Simulation summary

When Ru<sub>3</sub>LiS<sub>6</sub> (#164) is calculated with PBE+D3(BJ), the net moment is 0.07 μB/atom.